Calculated properties

[r²SCAN] Sc₅MgAg₄ [#123]: 3d orbital population per Sc atom (occupied states) = 1.9, centre of gravity of the occupied Sc 3d states with respect to the Fermi energy = -1.55 eV, 4d orbital population per Ag atom (occupied states) = 9.7, centre of gravity of the occupied Ag 4d states with respect to the Fermi energy = -5.35 eV
[r2SCAN+U] Tl₂InNpI₆ [#146]: volume = 48 Å³/atom
[r2SCAN+U+rVV10] MnCl₂·4H₂O [#14]: mean Mn spin magnetic moment including the spin polarization it induces = 5 Bohr magnetons
[r²SCAN] FrPtTl [C2/m]: 5d orbital population per Pt atom (occupied states) = 9.2, centre of gravity of the occupied Pt 5d states with respect to the Fermi energy = -2.39 eV, 6s orbital population per Tl atom (occupied states) = 1.6, centre of gravity of the occupied Tl 6s states with respect to the Fermi energy = -6.22 eV, 6p orbital population per Tl atom (occupied states) = 1.7, centre of gravity of the occupied Tl 6p states with respect to the Fermi energy = -2.74 eV
[r2SCAN+U] CuMn₂Ti₃(PO₄)₆ [#1]: minimum P–O interatomic distance = 1.48 Å, minimum Ti–O interatomic distance = 1.85 Å, minimum Cu–O interatomic distance = 1.90 Å, minimum Mn–O interatomic distance = 2.11 Å
[r²SCAN] Sc₄Ni₂RhIn [#166]: wavelength of the dip in R(λ) = 440 nm, dip reflectance = 38 %
[r2SCAN+U] FrMn₂O₄ [#2]: electron DOS effective mass = 3.4 m0, effective density of states for electrons at T = 300 K = 1.6e+20 cm⁻³, splitting between the lowest CB and the next like-spin CB = 1.18 eV, effective hole mass = 2.5 m0, effective hole mass for density of states calculations = 3.6 m0, effective density of states at the valence band edge at 300 K = 1.7e+20 cm⁻³
[r2SCAN shifted to the HSE06 gap] LiSr₂NTe [#123]: long-wavelength refractive index = 2.49, clamped-ion dielectric permittivity ε(∞) = 6.18, refractive index n (λ = 589 nm) = 2.63, long-wavelength refractive-index anisotropy = 0.203, birefringence value (Δn) at λ = 589 nm = 0.073, direct absorption onset at α = 1 μm⁻¹ = 0.99 eV